Simulation summary

formula; space group; case; functional; remark; result
ZnCu₂SiSe₂Te₂; Fmm2, #42; -2% axial strain in the [001] direction; PBEsol; -; "ΔE vs. the undeformed cell 1.341 meV atom⁻¹; uniaxial stress σ (positive in tension) -0.898 GPa"
B₂Al₄P₃As₃; P3m1, #156; -; LDA; doubtful; average electron effective mass 0.34 m_e